| Compound | Space group | System | Method | Remark | Result |
|---|---|---|---|---|---|
| reaction CuCl* + Al* → AlCl* + Cu* on Al-terminated θ-CuAl2(001) precovered with 15.7 Al per nm² | - | supercell area of 1.46 nm² | rev-vdW-DF2 | this method puts whole depositions too far uphill; the surface itself rearranges; an adsorbed state may be short-lived; it may split as it lands | reaction energy E_rxn, non-interacting separate adsorbates -0.48 eV |
| gas-phase reaction HfBr4 + H2S → HfBr3(SH) + HBr | - | - | transition-state theory on PBE0-D3(BJ) | not checked against measurements; the saddle lies below the separated products; the barrier from the reactants' complex may be much higher | base-10 logarithm of the per-molecule reaction rate in s⁻¹ at 200 °C and p(co-reactant) = 100 Pa -3.0; base-10 logarithm of the per-molecule reaction rate in s⁻¹ at 300 °C and p(co-reactant) = 100 Pa -1.9; base-10 logarithm of the per-molecule reaction rate in s⁻¹ at 400 °C and p(co-reactant) = 100 Pa -1.1 |
| cubic calcium fluoride | Fm3̄m | Ge-for-Ca substitution | DD-RSH-CAM | - | zero-phonon energy for hole capture at a centre of charge -1 10.52 eV; Franck–Condon relaxation energy on hole trapping by the -1 charge state 2.69 eV; ⟨ħω⟩ (h⁺ capture, initial q = -1) 36 meV; S (Huang–Rhys, lower bound) for h⁺ capture at q = -1 75.5; classical activation energy for non-radiative capture of a hole by the defect with charge -1 5.71 eV; emission peak energy for radiative hole capture in charge state -1 7.83 eV |
| atomic N adsorbed on fluorinated monoclinic HfO2(001), with 7.6 bridging F per nm² | - | coverage 0.95 per nm² | rev-vdW-DF2//r2SCAN+rVV10 | not checked against measurements; one of several forms of this termination; the surface is metastable, as it has a lower form; a bond of the surface opens | E_ad (negative values indicate attraction to the surface) -1.91 eV; E_ads (vs. ½ N₂) 3.24 eV |
| Ru interstitial in a-WSi₂ | - | initially placed in the largest voids and relaxed, averaged over sites | RPBE on r2SCAN geometries | not checked against measurements; a learned potential made the glass | formation energy with μ_Ru = E(bulk Ru) -1.26 eV |
| SiO₂(101) (α-cristobalite) with 4.9 F nm⁻² | - | etch step (*O)3SiF + F(g) → (*O)2SiF2 + *O• (F• breaking the Si-O back bond, from the Si side), 1.63 nm² supercell | transition-state theory on ωB97M-V//r2SCAN+rVV10 with a CCSD(T) cluster correction | this method missed its lab check on barriers; a barrierless path may exist; semilocal DFT tends to lower or remove radicals' barriers | log10 of the rate of passing over the activation barrier in s⁻¹ per available site, gas reactant at 1 Torr, 25 °C -2.0; log10 of the rate of passing over the activation barrier in s⁻¹ per available site, gas reactant at 1 Torr, 250 °C 0.6; log10 of the rate of passing over the activation barrier in s⁻¹ per available site, gas reactant at 1 Torr, 600 °C 2.0 |
| asymmetric 61.9° grain boundary (1 -5 5)/(-7 -1 1) (Σ17) in CsCl-type IrAl | - | - | PBEsol + SOC + Landauer transport | the same calculation in r2SCAN missed its lab check on pure metals' clean boundaries; may not be converged | areal resistance 9.08 fΩ m²; electron reflection coefficient R (mean), (1 5̄ 5) side incidence 73.4 %; electron reflection coefficient R (mean), (7̄ 1̄ 1) side incidence 74.7 %; area-normalized Landauer conductance 0.08156 ×10¹⁵ S/m² |
| PbO + F channel of gas-phase PbOF dissociation | - | - | CCSD(T)//ωB97X-D3(BJ) | not checked against measurements | ΔE_diss(0 K) 2.59 eV |